* Al4CuIr (Cmmm): PET-OMat-S (machine-learned potential) frequency of the lowest Γ-point optical mode (negative values denote imaginary frequencies) -147.0 1/cm
* ordered MgSe0.75Te0.25 (P3m1), +0.8% uniaxial strain along [1-100]: PBEsol frequency of the lowest Γ-point optical mode (negative values denote imaginary frequencies) 33.14 1/cm, average ε∞ 5.015, polarization-averaged long-wavelength refractive index 2.240